{"compound": "Bi3 K1 O5", "space_group": "Pc", "method": "HSE06", "calculated band gap [eV]": 3.0}